compound  system  method  remark  result
dried amorphous SiO2, with strained, exposed Si and 1.4 free OH per nm²  surface Si atom (bonded to 4 O, and to S of the adsorbate; 1.5 Å below the adsorbate-free surface's top heavy atom) beside intact adsorbed EtSH, coverage 0.69 per nm²  r2SCAN+rVV10  one small patch, and a learned potential made the glass; the surface is metastable, as it has a lower form; at best metastable, as a reacted form is lower  shortest Si–O bond length 1.69 Å; Si-O bond length (max) 1.73 Å; d(Si–S_ads) 2.35 Å
the gas-phase reaction Mo(acac)3 → Mo(acac)2(CH3) + CH3C(O)CHCO  acac: acetylacetonate  transition-state theory on PBE0-D3(BJ) with Lindemann falloff  the same calculation in ωB97M-V missed its lab check on main-group rates; the saddle lies below the separated products; a bond opens before this saddle, over an unknown barrier  log10 of the upper limit to the rate constant in s⁻¹ at 300 °C in 100 Pa of N2 -9.9
aqueous F⁻ attack on cluster-modeled low-k organosilicate (Si(OSiH3)(OH)2-CH3) with Si-C bond rupture  extra explicit waters: 3, etchant: 1 M, mechanism: associative  ωB97M-V/SMD//B3LYP-D4  this method missed its lab check  electronic complexation energy (reactant complex minus separated reactants) -60.6 kJ/mol; electronic energy of the first transition state (Si-F bond formation) relative to the separated reactants -22.9 kJ/mol; electronic energy of the intermediate adduct with respect to the isolated reactants -39.4 kJ/mol; electronic energy of TS2 (Si-C bond cleavage and H transfer) relative to the separated reactants 102.2 kJ/mol; electronic energy of the exit-channel complex relative to the separated-reactant asymptote -124.4 kJ/mol
unsupported (001) slab of rutile SnO2 (space group P42/mnm) containing 3 cation layers  no adsorbates  one-shot HSE06 on r2SCAN+rVV10 orbitals and geometries  not checked against measurements; a one-shot gap may be too wide; the k-mesh can miss a band edge  Eea relative to the bulk conduction-band edge (mean of both sides) 4.91 eV